[DFT (r2SCAN)] Cu3ScO6 (space group Cmmm): calculated density = 5.43 g/cm3, formation energy ΔEcp relative to the most competing phases = 51 meV atom⁻¹, atomisation energy per atom = 4.66 eV/atom
[DFT (r2SCAN)] CaAgSi2 (space group Cmcm): calculated density = 4.28 g/cm3, formation energy ΔEcp relative to the most competing phases = 131 meV atom⁻¹, atomisation energy per atom = 3.83 eV/atom, DOS at the Fermi level = 0.30 per eV per atom
[r2SCAN+rVV10] α-YSF (space group P4/nmm): calculated density = 4.83 g/cm3, formation energy ΔEcp relative to the most competing phases = -36 meV atom⁻¹, atomisation energy per atom = 6.17 eV/atom; vs expt.: density 4.79 g/cm³ (tetragonal PbFCl type, X-ray density)
[DFT (r2SCAN)] Ni4Cu3Si (space group I4/mmm): calculated density = 8.72 g/cm3, formation energy ΔEcp relative to the most competing phases = 53 meV atom⁻¹, atomisation energy per atom = 4.54 eV/atom, DOS at the Fermi level = 0.39 per eV per atom
[DFT (r2SCAN)] Ti3AlC4 (space group Pm-3m): calculated density = 4.52 g/cm3, formation energy ΔEcp relative to the most competing phases = 233 meV atom⁻¹, atomisation energy per atom = 6.56 eV/atom, DOS at the Fermi level = 0.35 per eV per atom
[DFT (r2SCAN)] Y4Al2O (space group I4/mmm): calculated density = 4.19 g/cm3, formation energy ΔEcp relative to the most competing phases = 81 meV atom⁻¹, atomisation energy per atom = 4.91 eV/atom, DOS at the Fermi level = 0.33 per eV per atom
[DFT (r2SCAN)] niobium monoxide (space group Pm-3m): calculated density = 7.23 g/cm3, formation energy ΔEcp relative to the most competing phases = -51 meV atom⁻¹, atomisation energy per atom = 6.85 eV/atom, DOS at the Fermi level = 0.35 per eV per atom; vs expt.: density 7.3 g/cm³ (cubic, theoretical density), cohesive energy 7.3 eV per atom (heat of atomization of crystalline solid)
[r2SCAN+rVV10] Pd3Te2 (space group Cmcm): calculated density = 9.77 g/cm3, formation energy ΔEcp relative to the most competing phases = 45 meV atom⁻¹, atomisation energy per atom = 4.01 eV/atom, DOS at the Fermi level = 0.53 per eV per atom; vs expt.: density 9.87 g/cm³ (Rh3Te2 type, X-ray density, X-ray diffraction)
[DFT (r2SCAN)] WC-type vanadium mononitride: calculated density = 6.36 g/cm3, formation energy ΔEcp relative to the most competing phases = -188 meV atom⁻¹, atomisation energy per atom = 6.09 eV/atom, DOS at the Fermi level = 0.10 per eV per atom; vs expt.: VN (fcc, Fm-3m): density 6.18 g/cm³ (from lattice parameter); VN (rock-salt, Fm-3m): cohesive energy 6.25 eV per atom
[r2SCAN+rVV10] Sn4GeTe4Se (space group R3m): calculated density = 6.29 g/cm3, formation energy ΔEcp relative to the most competing phases = 28 meV atom⁻¹, atomisation energy per atom = 3.32 eV/atom
[r2SCAN+rVV10] AlGeTe3 (space group R-3): calculated density = 5.43 g/cm3, formation energy ΔEcp relative to the most competing phases = -6 meV atom⁻¹, atomisation energy per atom = 3.36 eV/atom
[DFT (r2SCAN)] Fe3Co7 (space group C2/m): calculated density = 8.57 g/cm3, formation energy ΔEcp relative to the most competing phases = 17 meV atom⁻¹, atomisation energy per atom = 4.82 eV/atom, DOS at the Fermi level = 0.71 per eV per atom
[DFT (r2SCAN)] TiNb3C4 (space group Cmmm): calculated density = 7.08 g/cm3, formation energy ΔEcp relative to the most competing phases = 1 meV atom⁻¹, atomisation energy per atom = 7.55 eV/atom, DOS at the Fermi level = 0.36 per eV per atom
[DFT (r2SCAN)] TaAl2 (space group Pnma): calculated density = 8.13 g/cm3, formation energy ΔEcp relative to the most competing phases = 40 meV atom⁻¹, atomisation energy per atom = 5.36 eV/atom, DOS at the Fermi level = 0.42 per eV per atom
[DFT (r2SCAN)] AuIn3O6 (space group P-1): calculated density = 8.56 g/cm3, formation energy ΔEcp relative to the most competing phases = 31 meV atom⁻¹, atomisation energy per atom = 4.17 eV/atom
[r2SCAN+rVV10] Zr3Ti2CuBi3 (space group P63/mcm): calculated density = 9.56 g/cm3, formation energy ΔEcp relative to the most competing phases = -3 meV atom⁻¹, atomisation energy per atom = 4.81 eV/atom, DOS at the Fermi level = 0.47 per eV per atom
[DFT (r2SCAN)] La8Ge5Te (space group I-4): calculated density = 6.33 g/cm3, formation energy ΔEcp relative to the most competing phases = 20 meV atom⁻¹, atomisation energy per atom = 4.86 eV/atom, DOS at the Fermi level = 0.78 per eV per atom
[DFT (r2SCAN)] ZrPtGa (space group P-62c): calculated density = 11.23 g/cm3, formation energy ΔEcp relative to the most competing phases = -86 meV atom⁻¹, atomisation energy per atom = 5.82 eV/atom, DOS at the Fermi level = 0.36 per eV per atom
[DFT (r2SCAN)] CaLa2Bi2 (space group Pnma): calculated density = 6.70 g/cm3, formation energy ΔEcp relative to the most competing phases = 90 meV atom⁻¹, atomisation energy per atom = 3.90 eV/atom, DOS at the Fermi level = 0.58 per eV per atom
[r2SCAN+rVV10] BaSiS3 (space group P21/c): calculated density = 3.38 g/cm3, formation energy ΔEcp relative to the most competing phases = 7 meV atom⁻¹, atomisation energy per atom = 4.83 eV/atom
[r2SCAN+rVV10] Sc5GaTe4 (space group R-3m): calculated density = 5.45 g/cm3, formation energy ΔEcp relative to the most competing phases = 56 meV atom⁻¹, atomisation energy per atom = 4.60 eV/atom, DOS at the Fermi level = 0.59 per eV per atom
[DFT (r2SCAN)] Ca2Pd3O8 (space group R-3m): calculated density = 5.24 g/cm3, formation energy ΔEcp relative to the most competing phases = -9 meV atom⁻¹, atomisation energy per atom = 4.45 eV/atom
[DFT (r2SCAN)] BaSrPb6 (space group Fm-3m): calculated density = 9.43 g/cm3, atomisation energy per atom = 3.04 eV/atom, DOS at the Fermi level = 0.262 per eV per atom
[DFT (r2SCAN)] Mg3Se2S (space group P-3m1): calculated density = 3.73 g/cm3, atomisation energy per atom = 3.71 eV/atom
[DFT (r2SCAN)] Zr6CuO (space group P-1): calculated density = 6.77 g/cm3, formation energy ΔEcp relative to the most competing phases = 90 meV atom⁻¹, atomisation energy per atom = 5.83 eV/atom, DOS at the Fermi level = 0.77 per eV per atom
[DFT (r2SCAN)] aluminium arsenate (space group P3121): calculated density = 3.34 g/cm3, formation energy ΔEcp relative to the most competing phases = -91 meV atom⁻¹, atomisation energy per atom = 5.15 eV/atom; vs expt.: density 3.25 g/cm³ (trigonal, 298 K)
[r2SCAN+rVV10] Sc5GeTe5 (space group C2/m): calculated density = 5.39 g/cm3, formation energy ΔEcp relative to the most competing phases = 17 meV atom⁻¹, atomisation energy per atom = 4.78 eV/atom, DOS at the Fermi level = 0.27 per eV per atom
[DFT (r2SCAN)] Y4Al6O15 (space group C2/c): calculated density = 4.09 g/cm3, formation energy ΔEcp relative to the most competing phases = 172 meV atom⁻¹, atomisation energy per atom = 6.64 eV/atom
[DFT (r2SCAN)] LiGeS2 (space group P-1): calculated density = 2.82 g/cm3, formation energy ΔEcp relative to the most competing phases = 31 meV atom⁻¹, atomisation energy per atom = 3.66 eV/atom
[DFT (r2SCAN)] ZrAuGa (space group P-6m2): calculated density = 10.70 g/cm3, formation energy ΔEcp relative to the most competing phases = -38 meV atom⁻¹, atomisation energy per atom = 4.66 eV/atom, DOS at the Fermi level = 0.30 per eV per atom
[DFT (r2SCAN)] FeCo6Ga3 (space group P21/m): calculated density = 8.87 g/cm3, formation energy ΔEcp relative to the most competing phases = 28 meV atom⁻¹, atomisation energy per atom = 4.30 eV/atom, DOS at the Fermi level = 0.27 per eV per atom
[r2SCAN+rVV10] Ta2Tc (space group I4/mmm): calculated density = 15.44 g/cm3, formation energy ΔEcp relative to the most competing phases = -15 meV atom⁻¹, atomisation energy per atom = 8.16 eV/atom, DOS at the Fermi level = 0.33 per eV per atom